DFT results

Compound & Space group & System & Functional & Remark & Result \\
\hline
BN (boron nitride) & F-43m, No. 216 & defect pair of a sulfur atom occupying a nitrogen lattice site and a carbon atom occupying a boron lattice site (S$_{\mathrm{N}}$–C$_{\mathrm{B}}$), charge +1, spin 1/2, about C3v symmetry, nucleus: S with 3 B at 1.77 Å and 1 C at 1.99 Å, part of the defect, 1.99 Å from the atom with the most spin & HSE06 & the isotropic part lacks core polarization & smallest-magnitude principal value of the ³³S hyperfine tensor 141 MHz; ³³S A-tensor eigenvalue with the middle absolute value 141 MHz; largest-magnitude principal value of the ³³S hyperfine tensor 190 MHz \\
reaction MoH2Cp2* + H* → MoHCp2* + H2* on Mo(111) & - & - & RPBE//rev-vdW-DF2 & an adsorbate's ring lies on the surface, and has nearly left its metal; the barrier may be far too high, as the path may not begin at the reactant's lowest pose & barrier height from the separately adsorbed reactants 2.66 eV \\
F-terminated α-cristobalite SiO$_{2}$(101) (4.9 F/nm²) & - & C atom (bonded to 3 H and Si; one of 2 alike) of intact adsorbed SiMe2(NMe2)2, areal coverage of 0.61 per square nanometer & HSE06 ΔSCF on r2SCAN+rVV10 geometries & its lab check passed, but had no case like this & C 1s BE (vs. E$_{vac}$ of the adsorbate-free surface, one-point calibration to experiment) 290.59 eV \\
Al$_{3}$Sc (scandium trialuminide) & Pm-3m, No. 221 & antimony diffusion via vacancies, at an Al lattice site with a paired Al vacancy, rich limits bounded by the pure elements or by spontaneously forming vacancies, no competing compounds included & optB86b-vdW on r2SCAN geometries & the same calculation in r2SCAN missed its lab check; diffusion in real samples may be far faster & activation energy for diffusion including vacancy formation in the aluminum-rich limit 2.07 eV; activation energy for diffusion including vacancy formation in the scandium-rich limit 1.43 eV \\